crystal & space group & case & theory & remark & result \\
\hline
gas-phase dissociative electron attachment e⁻ + Y(SMe)3 → Y(SMe)2⁻ (rearranged) + SMe & - & - & B2GP-PLYP-D3(BJ)//ωB97X-D3(BJ) & not checked against measurements & thermochemical threshold energy at 0 K 2.76 eV \\
interstitial O at the asymmetric 35.4° grain boundary (1 -4 1)/(-11 -4 5) (Σ27) in bcc Mo & - & site ranked 83 of 87 from the most stable by a learned potential, 0.79 solute atoms per nm² & r2SCAN & not checked against measurements; it moved off that site as it relaxed & segregation energy from its most stable site in bulk Mo (negative if bound) -0.88 eV \\
the intermediate in the aqueous cleavage of the Si-O bond of Si(OSiH3)(CH3)2-OSiH3 (a cluster model of a low-k organosilicate) by HF2⁻ & - & 3 further explicit waters, etchant at 1 mol/L, associative path; at this point: adduct & B3LYP-D4/C-PCM & - & Si-O distance (bond to the leaving group) 1.903 Å; Si-F distance (new bond) 1.813 Å; angle between the new bond and the bond to the leaving group 174 degrees \\
wz-GaN with a cation-site Gd concentration of 33.3% & - & (0001) thin film under -3% biaxial strain, one quasirandom Ga32Gd16N48 supercell & LDA & not checked against measurements & longitudinal sound speed along c at open circuit 6.15 km/s \\
amorphous indium zinc oxide with an atomic In:Zn ratio of 1:5 & - & Zn atom (bonded to 4 O; 3.02 Å from the defect) at an O vacancy (charge 0; the missing O was bonded to 4 Zn; nearest metals Zn at 1.7 Å, Zn at 1.9 Å, Zn at 2.1 Å, Zn at 2.8 Å and Zn at 2.9 Å) & HSE06 on r²SCAN geometries & such values missed their lab check; a learned potential made the glass; it may ionize in a larger cell & quadrupole coupling C_Q of ⁶⁷Zn 12.6 MHz \\
an isolated pair of neutral Mn and Au atoms & - & lowest electronic state found, relative to the separate atoms & scalar-relativistic PBE0 & not checked against measurements & interaction energy (2.2 Å apart) -1.688 eV \\
4H-SiC & P63mc & interstitial C next to interstitial O, 4H polytype, charge 0, C1 symmetry, local vibrational mode: the highest of 6 & r2SCAN & - & isotope shift of the harmonic wavenumber (¹³C in place of ¹²C at the defect's C) -33.3 cm-1; isotope shift of the harmonic wavenumber (¹⁸O in place of ¹⁶O at the defect's O) -2.2 cm-1; isotope shift of the harmonic wavenumber (¹³C in place of ¹²C at a C 1.52 Å from the defect's C) -8.8 cm-1 \\
reaction Co(iPr-amd)2(g) + AlH3(N(CH3)3)(g) → CoAl(s) + 2 CH3CN(g) + 6 C2H4(g) + 3 HCN(g) + 13/2 H2(g) & - & iPr-amd: N,N'-diisopropylacetamidinate & ωB97M(2) with measured sublimation enthalpies and rev-vdW-DF2's formation energy of the solid & the same calculation in ωB97M-V missed its lab check & reaction enthalpy at 298 K 10.03 eV \\
amorphous InGaZnO4 with a low mass density of 5.24 g cm⁻³ & - & O atom (bonded to 2 In and 1 Ga; 3.34 Å from the defect) at an O vacancy holding one H (charge +1; as H on metal; the missing O was bonded to 1 In and 2 Zn; nearest metals In at 1.9 Å, Zn at 2.2 Å, Zn at 2.3 Å, Zn at 3.3 Å and In at 4.1 Å) & r2SCAN & such values missed their lab check; a learned potential made the glass; includes a lasting rearrangement of the glass & quadrupole coupling C_Q of ¹⁷O 3.56 MHz; field-gradient asymmetry η 0.18 \\
amorphous gallium zinc oxide with an atomic Ga:Zn ratio of 1:5 & - & O atom (bonded to 4 Zn; 3.13 Å from the defect) at an O vacancy (charge 0; the missing O was bonded to 4 Zn; nearest metals Zn at 1.6 Å, Zn at 1.7 Å, Zn at 1.7 Å, Zn at 1.9 Å and Zn at 3.7 Å) & HSE06 on r²SCAN geometries & such values missed their lab check; a learned potential made the glass; the sign means little, as η is near 1 & quadrupole coupling C_Q of ¹⁷O -2.09 MHz \\
O-covered TiN(111) (1 ML O in the sites the next N layer would occupy), 1/3 of the O carrying H & - & reaction O-H* + Hf(NMe2)4 → O-Hf(NMe2)3* + HNMe2 (Hf(NMe2)4 = tetrakis(dimethylamido)hafnium) at a full inhibitor layer of trimethoxy(propyl)silane (bound by Si(nPr)(OMe)3 + H* → SiC5H13O2* + CH4O; 1.8 per nm²), 10 Pa gas pressure, 1.62 nm² cell & transition-state theory on optB88-vdW//r²SCAN+rVV10 & not checked against measurements; a surface atom is drawn up, over an unknown barrier; an unconfirmed saddle; the separated products may be too high; with estimated vibrations & log10 of the net rate per site in s⁻¹, ignoring competing reactions (150 °C) -22.9; log10 of the net rate per site in s⁻¹, ignoring competing reactions (250 °C) -19.5; log10 of the net rate per site in s⁻¹, ignoring competing reactions (350 °C) -17.2 \\
CsCl-type ZrOs & - & r2SCAN lattice parameters and atomic positions & HSE06 + Boltzmann transport with a constant relaxation time & the same calculation in r2SCAN missed its lab check on Hall coefficients for a constant mean free path & ordinary weak-field Hall coefficient at 295 K (negative if electron-like) 6.39 ×10⁻¹⁰ m³/C \\
V_O near the Al2O3/In0.5Ga0.5As(001) interface (As-terminated In0.5Ga0.5As) & - & 1.8 Å into the amorphous Al2O3 from interface 1, the upper As-terminated (001) face of In0.5Ga0.5As against Al2O3, total charge +1, reaction: H in the O vacancy → the vacancy + H on a nearby anion & HISS & one path at one site in one model; an end point may not be fully relaxed; may include a change elsewhere in the stack; more than one step, with one saddle converged; not checked against measurements & forward barrier 1.49 eV \\
bcc Mo(110) / 1 atomic plane of bcc Ta(110) / bcc Mo(110) junction & - & stack given from the bottom up, maximum strain 3.1%, parallel close-packed rows & r2SCAN & an idealized interface & interlayer spacing (between the lower Mo and the Ta) 2.28 Å; shortest Mo-Ta distance (between the lower Mo and the Ta) 2.79 Å \\
cubic yttrium oxide & No. 206 & O_i, charge -2, atom: Y with 7 O at 2.22 to 2.51 Å, 2.2 Å from the defect & HSE06 ΔSCF on r²SCAN geometries & such values missed their lab check, which had only other elements & core-level Y 3d binding-energy shift (relative to the same site in the perfect crystal) -0.78 eV; core-level Y 3d binding-energy shift (relative to the mean over Y's sites in the perfect crystal) -0.81 eV \\
stack of MoSe2, MoSe2 and WSe2 (bottom to top) in AbA BaB CbC stacking & - & registry given bottom first, anions in caps, strained to a shared lattice constant a & rev-vdW-DF2 with spin-orbit coupling & not checked against measurements & valence band maximum relative to the vacuum above (at K) -5.090 eV; share of the valence band maximum on layer 1 from the bottom 0.00 %; share of the valence band maximum on layer 2 from the bottom 0.00 %; share of the valence band maximum on layer 3 from the bottom 100 %; conduction band minimum relative to the vacuum above (at 0.56 of the way from Γ to K) -4.149 eV; share of the conduction band minimum on layer 1 from the bottom 32 % \\
gas-phase ion-pair formation e⁻ + SiH2Et2 → SiHEt2⁺ + H⁻ + e⁻ & - & - & CCSD(T)//ωB97X-D3(BJ) & not checked against measurements & thermochemical threshold energy at 0 K 9.79 eV \\
interstitial H near the interface of SiO2 on Si(001) under 1.5% biaxial tension & - & z = 0.4 Å into a-SiO2 (z = 0 at interface 1), nearest bonded atoms 1 Si at q = +1 and 1 H at q = -1 & HISS & one site in one model; one charge is only metastable; includes a wider rearrangement of the stack; the defect moves or rebonds away from this site; not converged with the cell's size; its depth differs with its charge; the same calculation in HSE06 missed its lab check & transition level above valence band of Si (+1/-1) 1.29 eV \\
amorphous indium gallium zinc oxide with an atomic ratio of In:Ga:Zn = 1:1:2 & - & O atom (of a hydroxyl; neighbours Ga at 1.93 Å (which has 4 O), Zn at 2.06 Å (4 O), Zn at 2.23 Å (5 O); H at 0.995 Å; 0.99 Å from the defect) at an O vacancy holding two H (charge +2; as one H on metal and a hydroxyl; the missing O was bonded to 1 In, 1 Ga and 2 Zn; nearest metals In at 2.0 Å, Zn at 2.2 Å, Zn at 2.4 Å, Ga at 2.6 Å and Zn at 3.5 Å) & HSE06 on r²SCAN geometries & such values missed their lab check; a learned potential made the glass; includes a lasting rearrangement of the glass & quadrupole coupling C_Q of ¹⁷O -4.80 MHz; field-gradient asymmetry η 0.51 \\
wurtzite zinc oxide & - & nearest-neighbor Al_Zn–V_Zn pair, charge +1, spin 1, about Cs symmetry, nucleus: O with 4 Zn at 1.95 to 1.99 Å, 3.02 Å from the atom with the most spin, mean of 2 alike & PBEsol on HSE06 geometries & - & isotropic ¹⁷O hyperfine coupling a -0.89 MHz; axial ¹⁷O hyperfine coupling b (A∥ = a + 2b) -3.66 MHz; quadrupole coupling eQVzz/h of ¹⁷O -0.57 MHz; net spin on the atom (in its Voronoi cell) 0.047 electrons \\
gas-phase reaction Al(C2H5)2(dmap) → Al(CH3N(CH2)CH2CH(CH3)O)(C2H5) + C2H6 & - & dmap: 1-dimethylamino-2-propoxide & optB88-vdW//PBE0-D3(BJ) & not checked against measurements & reaction enthalpy at 298 K 90.1 kJ/mol \\
C2 adsorbed on Si-terminated TaSi2(10-12) & - & - & rev-vdW-DF2 & - & net Bader charge on the adsorbate -2.57 e; work function change on adsorption (one adsorbate per 1.53 nm²) 0.03 eV; highest harmonic wavenumber of the adsorbate 986 cm-1 \\
F⁻-induced Si–Si bond breaking in water at a SiF2-Si edge position of the H-passivated Si10 cage mimicking Si(100) & - & with 3 extra explicit water molecules and 1 M etchant, via an associative route & ωB97M-V/SMD//B3LYP-D4 & this method missed its lab check & Gibbs energy of the reactant complex relative to the separated reactants (25 °C) 33.4 kJ/mol; Gibbs energy of the first intermediate relative to the separated reactants (adduct, 25 °C) -10.8 kJ/mol; Gibbs energy of the second transition state relative to the separated reactants (Si-O forms and Si-Si breaks, 25 °C) 31.5 kJ/mol; Gibbs energy of the second intermediate relative to the separated reactants (with the bond broken and a new group on the center, 25 °C) 20.0 kJ/mol; Gibbs energy of the third transition state relative to the separated reactants (H transfer, 25 °C) 23.6 kJ/mol; Gibbs energy of the product complex relative to the separated reactants (25 °C) -110.2 kJ/mol \\
ion-pair production in the gas phase (e + IrOCl2 → IrOCl⁺ + Cl⁻ + e) & - & - & B2GP-PLYP-D3(BJ)//ωB97X-D3(BJ) & not checked against measurements; spin-contaminated & thermochemical threshold energy at 0 K 9.58 eV \\
wz-Al0.67Sc0.33N with a cation-site Y concentration of 4.17% & - & stress-free, single Al30Sc16Y2N48 special quasirandom structure, collective polarization reversal through the hexagonal-BN-like intermediate & r²SCAN+rVV10 & - & spontaneous polarization (half the charge switched along c) 105.7 μC/cm²; mean travel of the anions relative to the cations 1.025 Å; effective charge of an anion over its travel -3.03 e \\
a Ga dangling bond (backed by three N) with added H near the interface of SiO2 on the polar faces of Al0.25Ga0.75N & - & 0.5 Å into the Al0.25Ga0.75N from interface 1, the metal face, (0001), of Al0.25Ga0.75N against SiO2 & HSE06 & one site in one model; a lower structure may be missing; a nearby site is lower; a lower state of another sort isn't counted; not checked against measurements & binding energy (positive if bound) relative to a free H atom (charge +1 before and after) 1.03 eV \\
surface step SiIOC(CH3)(CHC(CH3)(O))* → acac* + SiI* on the Ni/Si-terminated NiSi(111) surface & - & acac: acetylacetonate & RPBE//rev-vdW-DF2 & not checked against measurements & reaction energy (each species adsorbed separately) -0.80 eV \\
electron-impact cracking of RhO3 gas to RhO2⁺ + O + 2e⁻ & - & - & ωB97M-V//ωB97X-D3(BJ) & not checked against measurements; spin-contaminated & thermochemical threshold energy at 0 K 12.81 eV \\
diniobium nitride & No. 162 & Si_Nb & optB86b-vdW on r²SCAN geometries & not checked against measurements & solution energy (against bulk Si and bulk Nb) 2.64 eV \\
excess chlorine atom in a-Ta36Si14N50 & - & in one cell, at the highest saddle of the easiest endless path, with nearby atoms Si 2.12, N 2.29, Ta 2.45, Ta 2.85, Ta 3.09 Å away, without zero-point energy & RPBE on rescaled r²SCAN geometries & not checked against measurements; for H in metallic glasses such barriers are mostly above the measured ones; a learned potential made the glass & activation energy of permeation (per atom, from Cl2 gas) 4.10 eV \\
H interstitial in 3:2:1 (In:Ga:Zn) amorphous In-Ga-Zn oxide & - & 174-atom cell, configuration 1 & r2SCAN & a learned potential made the glass; the activation energy is too high, to judge by measurements & long-range migration barrier from the deepest site (charge +1) 1.31 eV \\
adsorbate-free amorphous Al2O3 & - & reaction AlCl3(CO)2* + 3 H* (on O) → Al vacancy holding 3 H + AlCl3(CO)2(g) at a top Al atom (originally bonded to 3 O), 1.11 nm² surface cell & ωB97M-V//r²SCAN+rVV10 & not checked against measurements; a state may be metastable; one patch of a glass that a learned potential made & desorption energy of the etch product 2.27 eV \\